Computed values

Task: estimate the vdW-DF3-opt1 result for Rb₄HICl₂ (Cmmm, #65) (remark: doubtful: it includes the strain energy of another functional's geometry).
Answer: energy of mixing from Rb4HCl3 and Rb4HI3 in the Cmmm structure -0.178 meV/atom